DFT results

When the gas-phase reaction AlBr3(CO) → AlBr3 + CO is calculated with a collision-limit estimate on CCSD(T)//PBE0-D3(BJ) (remark: not checked against measurements), the upper-limit estimate of log10(k_∞ / s⁻¹) at T = 200 °C is 12.5.
When polar orthorhombic (Pca21) HfO2 ((011) film at -1% biaxial strain, uniform polarization reversal through the tetragonal structure) is calculated with r2SCAN+rVV10, the volume per cation at the transition state is 32.91 Å^3 and the calculated band gap (at the transition state) is 5.26 eV.
We ran GGA-PBEsol on tetragonal (P42/nmc) Hf0.5Zr0.5O2 with Mg on 3.12% of the cation sites and compensating vacancies on 1.56% of the O sites (clamped to the polar phase's (111) plane at -3% biaxial strain, in its own lowest orientation, one quasi-random Zr16Hf15MgO63 cell) (remark: not checked against measurements; the tetragonal cell is distorted, and is tetragonal only on average) and found that its average high-frequency dielectric constant ε_∞ is 5.10.
When P-for-Al substitution at the Σ5 (310)[001] symmetric tilt grain boundary in IrAl of CsCl type (substitutional at the most compressed Al site, one solute per 0.85 nm²) is calculated with r²SCAN (remark: not checked against measurements), the segregation energy from substitutional solution in the IrAl bulk (negative when the solute is bound) is -1.45 eV.
When the reaction SiCl2N(C(CH3)(NCH(CH3)2))(CH(CH3)2)* → iPr-amd* + SiCl2* on Co/Si-terminated CoSi(100) (iPr-amd: N,N'-diisopropylacetamidinate) is calculated with RPBE//rev-vdW-DF2 (remark: not checked against measurements), the reaction energy with each species adsorbed separately is -0.46 eV.
When BaIr2In9 (P6/mmm, #191) (after r2SCAN structural relaxation) is calculated with HSE06, the ballistic conductance per unit area across the (0001) plane is 0.209 ×10¹⁵ S/m², the ballistic conductance per unit area across the (10-10) plane is 0.154 ×10¹⁵ S/m², the ballistic conductance per unit area across the (11-20) plane is 0.154 ×10¹⁵ S/m² and the ballistic conductance per unit area across the (10-11) plane is 0.197 ×10¹⁵ S/m².
We ran CCSD(T)//ωB97X-D3(BJ) on the gas-phase dissociative ionization e⁻ + SnH2Me2 → SnH2Me + CH3⁺ + 2 e⁻ (remark: not checked against measurements) and found that its thermochemical threshold E_th(0 K) is 12.77 eV.
When Hf(OiPr)4 adsorbed on 4H-SiC(0001), with one OH on each top Si atom (intact molecule, surface coverage 0.56 nm^-2) is calculated with r2SCAN+rVV10 (remark: an idealized termination), the shortest interfacial Hf-O bond, adsorbate Hf to substrate O is 2.42 Å, the shortest O-H···O hydrogen bond length, from surface H to acceptor O is 1.48 Å, the largest Hf-O bond length change upon adsorption is 0.148 Å and the largest C-O bond length change upon adsorption is 0.028 Å.
We ran ωB97M-V//r2SCAN+rVV10 on TaF5 adsorbed on Si(111), with one H on each top Si atom (coverage 0.87 per nm², intact) (remark: not checked against measurements; counts from the monomer, though the vapour can be largely dimers) and found that its adsorption energy E_ads (negative = exothermic) is -0.45 eV.
When the reaction Ru(Cp)* → Ru* + (Cp)* on Ru(10-11) is calculated with harmonic transition-state theory on RPBE//rev-vdW-DF2 (remark: the saddle has no imaginary mode on a rigid slab; the barrier may be too low, as DFT didn't follow the whole path; DFT didn't follow the whole path), the log₁₀ of the forward rate constant k_f (s⁻¹) at 200 °C is -2.0, the log₁₀ of the forward rate constant k_f (s⁻¹) at 300 °C is 0.4, the log₁₀ of the forward rate constant k_f (s⁻¹) at 400 °C is 2.1 and the log10 of the site-normalized backward rate constant in s⁻¹ at unit coverages, 300 °C is 5.1.
We ran ωB97M-V//ωB97X-D3(BJ) on the addition channel of the gas-phase MoO2Cl2 + H2 reaction leading to MoH(O)(OH)Cl2 and found that its Eckart κ(T) for the highest transition state at T = 100 °C is 20, its Eckart κ(T) for the highest transition state at T = 200 °C is 4.5, its Eckart κ(T) for the highest transition state at T = 300 °C is 2.5 and its Eckart κ(T) for the highest transition state at T = 400 °C is 1.9.
We ran r²SCAN on a free-standing 1.17 nm thick (110) film of tantalum metal (Im-3m, #229) (thickness of 5 atomic planes) and found that its optimized spacing between layers 1 and 2, counted from the top surface is 2.228 Å, its optimized spacing between layers 2 and 3, counted from the top surface is 2.338 Å and its optimized spacing between layers 3 and 4, counted from the top surface is 2.338 Å.
We ran RPBE//r2SCAN+rVV10 on the etch step Cl2(g) → Cl (on 1 As) + Cl (on 1 Ga) (Cl2 breaking its Cl-Cl bond) on clean GaAs(110) (1.35 nm² supercell) (remark: not checked against measurements; a barrierless path may exist) and found that its activation energy referenced to the starting configuration of the path is 0.13 eV, its transition state energy with respect to the separated reactants is -0.09 eV and its transition-state energy relative to the final state, E_TS − E_FS is 1.98 eV.
We ran ωB97M-V//ωB97X-D3(BJ) on the gas-phase dissociative electron attachment e⁻ + acnac → CH3NCCHC(O)CH3⁻ + CH3 (parent molecule: the neutral radical of the 4-methylamino-3-penten-2-onato ligand) (remark: not checked against measurements) and found that its thermochemical threshold E_th(0 K) is 1.35 eV.
We ran scalar-relativistic r2SCAN on the isolated neutral P–Fe diatomic system (most stable electronic state found within the spin-unrestricted approach) and found that its ⟨S²⟩ at 1.8 Å is 8.82 and its ⟨S²⟩ at 2 Å is 8.87.
When interstitial N in YSi (Cmcm) is calculated with RPBE (remark: not checked against measurements), the formation energy relative to the most stable N site in the extreme Y-rich limit, where a native defect has zero formation energy is 0.62 eV, the formation energy relative to the most stable N site in the extreme Si-rich limit, where a native defect has zero formation energy is 0.00 eV and the relative formation energy of N (most stable site = 0) at chemical potentials midway between the two limits is 0.00 eV.